formula & symmetry & system & experimental value & theory & computed VBM–CBM gap [eV] \\
\hline
Ge3Si3N8 & Pm & +2% biaxial strain in the (010) plane, other dimensions held & - & HSE06@PBE & 4.35 \\
SiO₂ (silica) & P6₂22 & +3% biaxial strain in the (10-10) plane & unstrained SiO2 (quartz, P3121): band gap = 9.0 eV (approximate) & HSE06@PBE & 7.17 \\